Calculations on Ru2Ir2Cu3Al7 (space group P4mm) (-2.4% biaxial strain in the (100) plane) with DFT-PBE yield a D(E) averaged from about 0.4 eV below to about 0.4 eV above EF of 0.312 states/eV per atom and an average of the two in-plane principal stresses (tension taken as positive) of -6.359 GPa. Calculations on MoOSe (space group P2₁3) with DFT-PBEsol yield a D(E) averaged from about 0.4 eV below to about 0.4 eV above EF of 0.858 states/eV per atom. With DFT-PBE, we obtain for CoTiSi (space group Pnma) a D(E) averaged from about 0.4 eV below to about 0.4 eV above EF of 0.784 states/eV per atom. With DFT (LDA), we obtain for NiCo₃RuSi₁₀ (space group Cm) (at 8 GPa) (remark: doubtful: the cells may differ in a second way, such as a distortion that only some of them made, so their differences needn't come from the stated change) a D(E) averaged from about 0.4 eV below to about 0.4 eV above EF of 0.278 states/eV per atom. Calculations on WNb₃O₈ (space group Cmmm) (ε_biax = -0.75% in the (100) plane) with SCAN yield a D(E) averaged from about 0.4 eV below to about 0.4 eV above EF of 0.399 states/eV per atom. Calculations on Ti₃C₂Si MAX phase (ε_biax = +3% in the (0001) plane) with DFT-PBEsol yield a D(E) averaged from about 0.4 eV below to about 0.4 eV above EF of 0.323 states/eV per atom. Calculations on ZrAl3-type Pd₃Mn (AFM, alternating (110) planes) with PW91 (remark: doubtful) yield a D(E) averaged from about 0.4 eV below to about 0.4 eV above EF of 0.767 states/eV per atom. Calculations on Ru₂CuP₂I₂ (space group F-43m) (-1% uniaxial deformation along [111]) with RPBE yield a D(E) averaged from about 0.4 eV below to about 0.4 eV above EF of 0.432 states/eV per atom. Calculations on Zr2TiN3 (space group P21/m) (+2% biaxial strain in the (010) plane) with PW91 yield a D(E) averaged from about 0.4 eV below to about 0.4 eV above EF of 0.378 states/eV per atom. With DFT-PBEsol, we obtain for Nb5C6 (space group P63/mcm) (+5.4% shear strain between [11-20] and [0001]) a D(E) averaged from about 0.4 eV below to about 0.4 eV above EF of 0.331 states/eV per atom, an E(ε) − E(0) of 16.14 meV/atom and a shear stress component of 8.157 GPa. With DFT (r2SCAN), we obtain for Al₅InN₅Sb (space group P3m1) (ε_biax = +1% in the (0001) plane) (remark: doubtful) a D(E) averaged from about 0.4 eV below to about 0.4 eV above EF of 0.110 states/eV per atom. With DFT-PBE, we obtain for TaWNb₂O₈ (space group Pmmm) a D(E) averaged from about 0.4 eV below to about 0.4 eV above EF of 0.446 states/eV per atom.